First-principles data

Compound; Space group; System; Functional; Remark; Result
aqueous cleavage of the Al-O bond of [Al(H2O)5-OH2]³⁺ by water; -; microsolvated by 3 additional waters, water exchange in pure water; PBE0-D3(BJ)/SMD//B3LYP-D4; "this method missed its lab check; continuum solvation is poor at so high a charge"; "Gibbs energy of the reactant complex relative to the separated reactants (25 °C) -42.8 kJ/mol; Gibbs energy of the transition state relative to the separated reactants (Al-O breaks, 25 °C) 11.0 kJ/mol; Gibbs energy of the product complex relative to the separated reactants (25 °C) -38.5 kJ/mol"
bare W(110) surface; -; "reaction [C4H10O3P]H* + Mo(NtBu)2(NMe2)2 → [C4H10O3P]Mo(NtBu)2(NMe2)* + HNMe2 (Mo(NtBu)2(NMe2)2 = bis(tert-butylimido)bis(dimethylamido)molybdenum) at a full inhibitor layer of butylphosphonic acid (bound by BuPO3H2 → PC4H10O3* + ½ H2; 5.4 per nm²), less one molecule per cell,, A = 1.48 nm² per cell"; optB88-vdW//r2SCAN+rVV10; "not checked against measurements; from a constrained structure, not a true saddle; other bonds change too; the reference layer relaxed to a lower form; the top may be a constrained point on the way into the layer"; "transition-state energy (relative to the separated reactants) -0.14 eV; activation barrier (from the adsorbed state) 0.79 eV"
amorphous InGaZnO_x (In/Ga/Zn molar ratio 2/1/1); -; O atom (bonded to 2 In and 1 Ga at 1.87 to 2.14 Å), undefected host, quenched structure no. 6; LAK on r2SCAN geometries; "such values missed their lab check; a learned potential made the glass"; quadrupole coupling C_Q of ¹⁷O 4.67 MHz
amorphous InGaZnO₄ with 6.9 OH groups/nm²; -; "surface O atom (bonded to Ga and In, and to Mo of the adsorbate; 2.0 Å below the adsorbate-free surface's top heavy atom) beside intact adsorbed MoO2Cl2, surface concentration Γ = 0.86 nm⁻²"; HSE06 ΔSCF on r2SCAN+rVV10 geometries; "its lab check passed, but had no case like this; one small patch, and a learned potential made the glass; the surface is metastable, as it has a lower form; partly dissociated, with a bond stretched by over 18%; at best metastable, as a reacted form is lower; a bond of the surface opens"; "core-level O 1s binding energy (from the vacuum level of the adsorbate-free surface, calibrated to one measured line) 535.43 eV; core-level O 1s binding-energy shift (relative to the substrate's own line) 0.89 eV"
Mo; Im-3m; free-standing 1.37 nm thick (111) film, 15 atomic layers, 300 K, current along [1-21]; RPBE on rescaled r2SCAN geometries; not checked against measurements; "ballistic conductance per width 9.10 G₀/nm; ballistic conductance per cross-sectional area 0.513 ×10¹⁵ S/m²; ratio to the bulk's ballistic conductance per area 0.424; ratio to the bulk's conductivity (at the same constant relaxation time) 0.145"
wurtzite GaN with 37.5% Sc on the cation sublattice; -; zero pressure, single Ga₃₀Sc₁₈N₄₈ SQS realization, uniform (no nucleation or domain walls) switching through the layered hexagonal structure; LDA; not checked against measurements; "switching barrier 145.9 meV per formula unit; energy of the reversed state relative to the start, with the dopants left in place -0.8 meV per formula unit"
Si; -; Mg_{Si}, global-minimum configuration found for each charge state; DD-r2SCAN; -; isotropic principal value of the elastic dipole (positive if it expands the crystal) (charge -2, Fermi level at the valence band top) 6.6 eV
monoclinic HfO₂; -; nearest-neighbor F_{O}–V_{O} pair, charge -1, on the O site with 4 Hf at 2.14 to 2.25 Å and the O site with 3 Hf at 2.04 to 2.14 Å, atom: Hf with 5 O at 2.07 to 2.25 Å and 1 F at 2.22 Å, 1.9 Å from the defect; r²SCAN; -; "Bader charge of Hf (ground state) 1.72 e; change in the Bader charge of Hf (from the perfect crystal) -0.93 e"
Si0.5Ge0.5(100)-(2×1), with one F on each dimer atom; -; "etch step (*Si)2GeF2 → the surface without it + GeF2(g) (GeF2 leaving; once the site has reacted with 1 F2), at a site where one Ge atom starts bonded to F at 1.72, F at 1.77, Si at 2.39, Si at 2.40 Å, 1.22 nm² cell"; rev-vdW-DF2//r2SCAN+rVV10; "not checked against measurements; one random arrangement of the alloy"; reaction energy (to the adsorbed products, before desorption) 1.01 eV
BF₃ on the bare Y₂O₃(111) surface, bixbyite structure; -; adsorbed without dissociation, 0.52/nm²; r2SCAN+rVV10; -; "shortest bond from adsorbate F to surface Y 2.36 Å; shortest bond from adsorbate B to surface O 1.43 Å; largest change in B-F bond length on adsorption 0.171 Å"
the gas-phase reaction Mo(PF3)5 → Mo(PF3)4 + PF3; -; -; CCSD(T)//PBE0-D3(BJ); -; bond dissociation enthalpy at 298 K 161.7 kJ/mol
4H-SiC; -; nearest-neighbor P_{C}–V_{C} pair, 4H polytype, charge +2, spin 1/2, on the quasi-cubic site of C and the quasi-cubic site of C, about C1 symmetry, nucleus: Si with 3 C at 1.83 to 1.87 Å, with the most spin; HSE; the isotropic part lacks core polarization; "isotropic ²⁹Si hyperfine coupling a -101 MHz; axial ²⁹Si hyperfine coupling b (A∥ = a + 2b) -22.3 MHz"
methylated a-SiO₂ representing SiOCH, with surface densities of 2.8 nm⁻² for Si-CH₃ and 1.4 nm⁻² for OH; -; (ethylcyclopentadienyl)(pyrrolyl)ruthenium adsorbed, A = 1.45 nm² per cell; transition-state theory on rev-vdW-DF2//r2SCAN+rVV10; "not checked against measurements; one patch of a glass that a learned potential made; the slab may have a lower form"; "Arrhenius activation energy of molecular desorption (250 °C) 0.92 eV; log10 of the rate constant of molecular desorption in s⁻¹ (150 °C) 7.5; log10 of the rate constant of molecular desorption in s⁻¹ (250 °C) 9.6; log10 of the rate constant of molecular desorption in s⁻¹ (350 °C) 11.0; log10 of the rate constant of molecular desorption in s⁻¹ (450 °C) 12.0"
InAs; F-43m, #216; (111) intrinsic stacking fault, supercell of reduced length; r²SCAN; -; expansion normal to the fault 0.02 Å
tetragonal (P42/nmc) Hf0.5Zr0.5O2 with La on 6.25% of the cation sites, Ti on 3.12% of the cation sites and compensating vacancies on 1.56% of the O sites; -; stress-free, one quasi-random Zr15Hf14La2TiO63 cell; r2SCAN+rVV10; "not checked against measurements; the tetragonal cell is distorted, and is tetragonal only on average"; "Hill bulk modulus 177 GPa; Hill shear modulus 63 GPa"
gas-phase dissociative ionization e⁻ + SiMe2I → SiMeI⁺ + CH3 + 2 e⁻; -; -; B2GP-PLYP-D3(BJ)//ωB97X-D3(BJ); not checked against measurements; thermochemical threshold energy at 0 K 10.57 eV
an adlayer of atomic Ti on Al-terminated Al3Ti(110); -; 1.4 nm² cell; RPBE//rev-vdW-DF2; "not checked against measurements; the surface itself rearranges; the program warned about an electronic state"; "mean formation energy per adsorbate (17.1 per nm², against Ti(s)) 0.23 eV; mean formation energy per adsorbate (17.9 per nm², against Ti(s)) 0.22 eV"
the gas-phase dissociation SnF2I⁻ → SnFI + F⁻; -; -; ωB97M-V//ωB97X-D3(BJ); not checked against measurements; dissociation energy at 0 K 3.66 eV
the aqueous cleavage of the Si-O bond of Si(OH)2-O in the ring Si(OH)2O(Si(OH)2O)3 (a cluster model of SiO2) by acid hydrolysis with H3O⁺; -; 3 further explicit waters, etchant at 1 mol/L, associative path; ωB97M-V/SMD//B3LYP-D4; "this method missed its lab check; probably too high, as the hydronium must stay beside the bond"; "Gibbs energy barrier at 25 °C (largest rise from the reactants or any minimum reached first) 83.0 kJ/mol; log10 of the Eyring rate per bond in s⁻¹ (25 °C, 1 mol/L of etchant) -1.7; log10 of the second-order Eyring rate constant per bond in L mol⁻¹ s⁻¹ (25 °C, dilute limit) -1.7"
an extra Au atom in amorphous Ta50Si20N30; -; relaxed from the largest voids, mean over sites; PBEsol on r2SCAN geometries; "the same calculation in r2SCAN missed its lab check; a learned potential made the glass; the glass settled further at some sites; other atoms move most in some hops; single hops understate the barrier to diffusion"; "barrier of the easiest single hop 1.89 eV; solution energy at the easiest hop's saddle (against bulk Au) 2.34 eV"
GaPd₂Y; Pnma, #62; DFT structure at the r2SCAN level, a axis longest and c shortest; PBEsol + Boltzmann transport with a constant mean free path; the same calculation in r2SCAN missed its lab check; "ordinary weak-field Hall coefficient at 295 K (negative if electron-like) (field along a) 1.75 ×10⁻¹⁰ m³/C; ordinary weak-field Hall coefficient at 295 K (negative if electron-like) (field along b) 3.03 ×10⁻¹⁰ m³/C; ordinary weak-field Hall coefficient at 295 K (negative if electron-like) (field along c) 3.22 ×10⁻¹⁰ m³/C; ordinary weak-field Hall coefficient at 295 K (negative if electron-like) (averaged over directions) 2.67 ×10⁻¹⁰ m³/C"
antipolar orthorhombic (Pbca) HfO₂ doped with 37.5 cat.% Sn; -; fully relaxed Hf₂₀Sn₁₂O₆₄ supercell, one special quasi-random structure; GGA-PBEsol; not checked against measurements; "shortest edge of the pseudocubic cell 5.000 Å; middle edge of the pseudocubic cell 5.059 Å; longest edge of the pseudocubic cell 5.211 Å"
beta-Ga₂O₃; C2/m, #12; nearest-neighbor F_{O}–V_{Ga} pair, charge +1, spin 3/2, on the Ga site with 4 O at a mean 1.84 Å and the O site with 3 Ga at a mean 1.91 Å, about Cs symmetry, nucleus: Ga with 6 O at 1.91 to 2.06 Å, 3.42 Å from the atom with the most spin, mean of 2 alike; HSE; "the ground state is unsure; the isotropic part lacks core polarization"; "isotropic ⁶⁹Ga hyperfine coupling a -30.8 MHz; axial ⁶⁹Ga hyperfine coupling b (A∥ = a + 2b) 0.50 MHz"
perovskite CaTiO₃ with 1 Ti replaced by Hf in a supercell of 8 formula units; -; stress-free, space group P1, pseudocubic axes a ≤ b ≤ c; GGA-PBEsol; "not checked against measurements; functionals disagree on how polar it is; the cell is polar, so this may be a frozen ferroelectric's response; includes local shifts around the defects"; ionic polarization from formal charges 8.5 μC/cm²
amorphous InGaZnO_x (In/Ga/Zn molar ratio 2/1/3); -; "O atom (bonded to 1 In and 3 Zn; 3.16 Å from the defect) at interstitial H (charge -1; as H on metal; nearest metals Zn at 1.6 Å, Zn at 1.7 Å, In at 2.9 Å, In at 3.1 Å and Zn at 3.3 Å)"; HSE06 on r2SCAN geometries; "such values missed their lab check; a learned potential made the glass; usually not the lowest form at this charge"; quadrupole coupling C_Q of ¹⁷O -1.44 MHz
wurtzite GaN; P63mc; Si on N's site, charge -1, atom: N with 4 Ga at 1.91 to 1.97 Å, 3.3 Å from the defect; r2SCAN ΔSCF; such values missed their lab check; "core-level N 1s binding-energy shift (relative to the perfect crystal) -0.58 eV; initial-state part of the N 1s shift (relative to the perfect crystal) -0.53 eV; final-state (screening) part of the N 1s shift (relative to the perfect crystal) -0.05 eV"
amorphous indium-gallium oxide (1:1 In:Ga); -; "O atom (bonded to 3 In and 1 Ga; 2.96 Å from the defect) at interstitial H (charge +1; as a hydroxyl; nearest metals In at 2.7 Å, In at 2.7 Å, In at 2.9 Å, Ga at 2.9 Å and In at 3.0 Å)"; HSE06 on r2SCAN geometries; "such values missed their lab check; a learned potential made the glass"; quadrupole coupling C_Q of ¹⁷O 1.61 MHz
wurtzite GaN with Lu on 8.33% of the cation sites; -; (0001) film at -2% biaxial strain, one quasi-random Ga44Lu4N48 cell, uniform polarization reversal through the layered hexagonal structure; r²SCAN; not checked against measurements; "switching barrier 591.3 meV per formula unit; energy of the reversed state relative to the start, with the dopants left in place 0.1 meV per formula unit; spontaneous polarization (half the charge switched along c) 136.6 μC/cm²"
Cl loss from SbOCl⁺ to give SbO⁺ in the gas phase; -; -; ωB97M-V//ωB97X-D3(BJ); not checked against measurements; dissociation energy at 0 K 1.64 eV
RhCl(PF₃)₂ on Rh(211); -; -; detailed balance with unit sticking on optB88-vdW//rev-vdW-DF2; "the same calculation in rev-vdW-DF2 missed its lab check on binding energies; a bond is so stretched that an adsorbate may be little more than its pieces; some starts fell apart, so it may be short-lived"; "log10 of the desorption rate constant in s⁻¹ (200 °C) -26.7; log10 of the desorption rate constant in s⁻¹ (300 °C) -19.0; log10 of the desorption rate constant in s⁻¹ (400 °C) -13.6"
MgO; -; Fᵢ; r2SCAN with HSE06 band edges; a lower state may be missing; "zero phonon line (electron capture at charge 0) 3.83 eV; relaxation energy (electron capture at charge 0) 2.29 eV; mean phonon energy (electron capture at charge 0) 70 meV; lower bound on the Huang Rhys factor (electron capture at charge 0) 32.8; classical barrier to nonradiative capture (electron capture at charge 0) 0.26 eV; emission width at 300 K (electron capture at charge 0) 1.01 eV"
BN; F-43m; Ge on B's site, charge +1, no free-carrier scattering, 1e20 defects/cm³; PBEsol (partly with r2SCAN force constants) + T-matrix and Boltzmann transport; "the same calculation in r2SCAN missed its lab check on dopants that give free carriers; the defect's scattering is probably a little low; from a small supercell, whose images affect the defect strongly"; "lattice thermal conductivity at 300 K (free paths limited by boundaries to 20 nm) 58.3 W/(m K); lattice thermal conductivity at 300 K (free paths limited by boundaries to 100 nm) 142 W/(m K); lattice thermal conductivity at 300 K (free paths limited by boundaries to 1000 nm) 239 W/(m K)"